Computed values

formula; symmetry; theory; formation energy [eV per atom]
Ga2Zn3Rh9Li4; P-3m1; r²SCAN; -0.38